PBEsol+SOC gives the (110) surface of Nd2Cu2Cd [Cmmm] (4.0 Å film) a vacuum work function of 2.61 eV.
r2SCAN+D3(BJ) predicts that C at the Si position (C$_{\mathrm{Si}}$) (site 2 of 3) in TiSi$_{3}$O$_{8}$ [P3, No. 143] (on 1 of 9 sublattice sites) has a computed widest gap in the density of states around E$_{F}$ of 4.705 eV and a computed HOMO-LUMO gap of 4.705 eV.
r2SCAN+rVV10 gives RhNi$_{4}$Al$_{5}$(110) surface [P4/mmm, No. 123] (4.1 Å thick film) a DOS within ~0.2 eV of E$_{F}$ of 0.676 states/eV per atom.
r2SCAN+SOC gives ordered Sn$_{0.25}$Si$_{0.25}$Ge$_{0.5}$(10$\bar{1}$0) surface [P$\bar{3}$m1, No. 164] (10.7 Å layer with hydrogen surface passivation) an IP of 4.45 eV.